First-principles data

Gd6C3Cl5 [C2/m] by DFT (r2SCAN) => reflectance (450 nm) 20 %, reflectance (550 nm) 22 %, reflectance (633 nm) 22 %, reflectance (650 nm) 23 %
PbBi2MgO6 [R3] by DFT (r2SCAN) => formation energy -1.5 eV/atom
C36H30O6 [P-1] by r²SCAN+rVV10 => nearest neighbours (C–H) 1.08 Å, nearest neighbours (C–C) 1.36 Å, nearest neighbours (C–O) 1.36 Å
La2PdZn4Si3 [P-4m2] by DFT (r2SCAN) => mean interband ε2 from 800 to 2500 nm 27